Ag5Li6Zn in C2/m / DFT-r2SCAN / energy of formation -0.15 eV/atom
As2HfSr in R3m / r2SCAN+rVV10 / energy of formation -1.26 eV/atom
Cl8H2PtSr in P-1 / r2SCAN+rVV10 / energy of formation -1.20 eV/atom
CoF6LiRh in P4_2nm / r2SCAN+U / energy of formation -2.33 eV/atom
Ce4CI2BrCl2 in C2/m / r2SCAN+U / energy of formation -1.69 eV/atom
LaAg2SnSe4 in P2/m / r2SCAN+rVV10 / energy of formation -0.87 eV/atom
Br8Na6Ti in R-3m / r2SCAN+U+rVV10 / energy of formation -1.73 eV/atom
AsLa5S4 in I4/mmm / r2SCAN+rVV10 / energy of formation -2.34 eV/atom
MgYZn5 in Pnma / DFT-r2SCAN / energy of formation -0.32 eV/atom
Br5Ge2Rb in Cmcm / r2SCAN+rVV10 / energy of formation -0.93 eV/atom
AlRu2Zr in P4/mmm / DFT-r2SCAN / energy of formation -0.74 eV/atom
B4Co5Sr2 in Fmmm / DFT-r2SCAN / energy of formation -0.15 eV/atom